DFT results

| crystal | case | method | remark | φ (uncoated substrate) [eV] |
|---|---|---|---|---|
| adsorbate-free Al(111) surface | ordered monolayer of the thiol C8H18S (R-SH → RS* + ½ H2, R = octyl), coverage 3.63 molecules nm⁻², 1 per surface cell | r2SCAN+rVV10 on rev-vdW-DF2 geometries | not checked against measurements | 4.17 |
| bare Ir(111) | ordered monolayer of the alcohol C12H26O (R-OH → RO* + ½ H2, R = dodecyl), 3.93 molecules per nm², 1 per cell | BEEF-vdW on rev-vdW-DF2 geometries | not checked against measurements | 5.72 |
| bare Ag(111) | ordered monolayer of the thiol C6HF5S (R-SH → RS* + ½ H2, R = pentafluorophenyl), 3.47 molecules per nm², 2 per cell | BEEF-vdW on rev-vdW-DF2 geometries | not checked against measurements | 4.65 |
| adsorbate-free Cu(110) surface | ordered monolayer of the thiol C18H38S (R-SH → RS* + ½ H2, R = octadecyl), coverage 5.58 molecules nm⁻², 1 per surface cell | r2SCAN+rVV10 on rev-vdW-DF2 geometries | not checked against measurements | 4.55 |
| theta-TaN(0001) terminated by Ta | ordered monolayer of the carboxylic acid C19H38O2 (R-COOH → RCOO* + ½ H2, R = octadecyl), coverage 5.38 molecules nm⁻², 2 per surface cell | optB88-vdW on rev-vdW-DF2 geometries | not checked against measurements; noisy by about 0.05 eV | 5.26 |
| bare WC(0001), ending in W | ordered monolayer of the thiol C8H18S (R-SH → RS* + ½ H2, R = octyl), coverage 5.47 molecules nm⁻², 2 per surface cell | optB88-vdW on rev-vdW-DF2 geometries | not checked against measurements; noisy by about 0.05 eV | 5.08 |
| adsorbate-free Pt(111) surface | ordered monolayer of the phosphonic acid C11H25O3P (R-PO(OH)2 → RPO3H* + ½ H2, R = undecyl), coverage 4.28 molecules nm⁻², 2 per surface cell | optB88-vdW on rev-vdW-DF2 geometries | not checked against measurements; noisy by about 0.05 eV | 6.00 |
| adsorbate-free Ti(0001) surface | ordered monolayer of the amine C18H39N (R-NH2 → RNH2*, R = octadecyl), coverage 5.39 molecules nm⁻², 2 per surface cell | r2SCAN+rVV10 on rev-vdW-DF2 geometries | not checked against measurements; r2SCAN+rVV10's magnetism here may be an artefact | 4.62 |
| bare Ta(110) | ordered monolayer of the carboxylic acid C7HF5O2 (R-COOH → RCOO* + ½ H2, R = pentafluorophenyl), 4.35 molecules per nm², 2 per cell | BEEF-vdW on rev-vdW-DF2 geometries | not checked against measurements | 5.01 |
| bare (110)-oriented RuO2 surface | ordered monolayer of the thiol C6H6S (R-SH → RS* + H*, R = phenyl, H* on a surface anion), coverage 5.1 molecules nm⁻², 2 per surface cell | r2SCAN+rVV10 on rev-vdW-DF2 geometries | not checked against measurements; r2SCAN+rVV10's magnetism here may be an artefact | 5.61 |
| bare tetragonal W2N(001), of the β-Mo2N type | ordered monolayer of the phosphonic acid C6H7O3P (R-PO(OH)2 → RPO3H* + ½ H2, R = phenyl), 3.64 molecules per nm², 2 per cell | rev-vdW-DF2 | not checked against measurements | 4.23 |